Calculated properties

Crystal	Symmetry	System	Theory	Remark	Result
cubic AuCuSi	F-43m, No. 216	(110) surface, 10.1-Å-thick slab	vdW-DF3-opt1	-	work function 4.89 eV
In4Ga2Te3Se3	Cm	sheet, 1 layer	r2SCAN+D3(BJ)	-	theoretical direct band gap 1.520 eV
rhombohedral Nb₂CrFe₃	R-3m, No. 166	point defect Mo_Cr, 1 in every 4 substituted	DFT (PBEsol)	-	DOS near E_F (about ±0.4 eV) 1.321 states/eV per atom
rhombohedral Ir₃Cu₂	R-3m, No. 166	(10-11) surface, 4.6-Å-thick slab	HSE06 hybrid DFT	doubtful: the cells may differ in a second way, such as a distortion that only some of them made, so their differences needn't come from the stated change	work function 5.02 eV
rhombohedral Ba₂Pt₂Al	R-3m, No. 166	(10-10) surface, 5.0-Å-thick slab	HSE06 hybrid DFT	doubtful: it includes the strain energy of another functional's geometry	surface energy σ 0.74 J/m²
In2Ga3As3Sb2	Cm	(010) surface, 8.5 Å film	r2SCAN meta-GGA	-	surface energy σ 0.52 J/m²
orthorhombic Al₂B₃N₅	Imm2, No. 44	-	HSE06 hybrid DFT	-	a 2.746 Å; unit-cell edge length b 13.67 Å; cell length c 3.992 Å
orthorhombic Sc₆Zn₄CdSi	Cmmm, No. 65	-	HSE06 hybrid DFT	-	theoretical electronic band gap 0.00 eV
Hf3Zr2S9Se	P3m1	-	r2SCAN+rVV10	-	theoretical width of the largest electronic gap close to E_F 0.753 eV; theoretical E_LUMO − E_HOMO 0.753 eV
Hf3Zr2CN4	I4mm	(110) surface, 6.8 Å film	DFT (PBEsol)	-	theoretical electronic band gap 0.00 eV
cubic trihafnium tetranitride	I-43d, No. 220	point defect Pt_Hf, 1 in every 12 substituted	MACE-MPA-0 (machine-learned potential)	-	substitutional energy 7.18 eV
orthorhombic BeZnTe₂	Pmc2₁, No. 26	-	DFT (PBEsol)	-	hole effective mass (harmonic mean over directions) 0.322 m_0; Hill-averaged shear modulus G_H 30.69 GPa; Hill-averaged Young's modulus 77.60 GPa; Poisson's ratio (Voigt–Reuss–Hill average) 0.264; v_L (polycrystal) 4.168 km s⁻¹